Simulation summary

crystal & space group & method & calculated minimum direct band gap [eV] \\
\hline
ClF & Cm & DFT-HSE06 & 3.66 \\